Simulation summary

Crystal, Case, Functional, Remark, Charge state with minimum formation energy at the GaN VBM [e], Charge state with the lowest formation energy for EF at the CBM of GaN [e]
V_N–F complex near the Si3N4/polar GaN interface, "1.2 Å into the amorphous Si3N4 from interface 1, the Ga face, (0001), of GaN against Si3N4", HSE06, one site in one model; shallow levels aren't counted, 2, 0.00